An O atom (bonded to 1 In and 2 Zn; 3.53 Å from the defect) at interstitial H (charge +1; as a hydroxyl; nearest metals Zn at 2.7 Å, Zn at 2.7 Å, Zn at 2.7 Å, Zn at 3.5 Å and In at 3.8 Å) in amorphous InGaZnO4 of low density (5.24 g/cm³) was studied in r²SCAN (remark: not checked against measurements; a learned potential made the glass; without the cell's charged background, about 0.2 eV higher per unit of positive charge; with the core hole its sign may differ), where its initial-state O 1s binding-energy shift (relative to its element's mean in the defect-free film) equals -0.19 eV and its initial-state O 1s binding-energy shift (relative to the same atom without the defect) equals 0.04 eV.